Ta2MnFe in P4/mmm, (110) surface, 6.4 Å film by r2SCAN => density of states within about 0.2 eV of the Fermi level 0.841 states/eV per atom, spin polarisation near the Fermi level -6.51 %, largest spin moment on one atom 3.001 μB
Zn2PdTa(110) in P4/mmm, 6.1 Å thin film by MS-PBEl (remark: doubtful: the k-mesh, or the interpolation on it, may be too coarse) => density of states within about 0.2 eV of the Fermi level 0.760 states/eV per atom